P4/nmm BiOCl(001) on R-3m CdCl2(0001) by r²SCAN+rVV10 → work of separation 0.182 J/m², shortest distance across 3.40 Å, interface dipole 0.0295 eV
Ia-3 indium oxide (100)/Ibam Ba2ZnSb2(010) interface by r²SCAN+rVV10 with HSE06 band edges → valence offset (film less substrate) -3.25 eV, conduction offset (film less substrate) -1.26 eV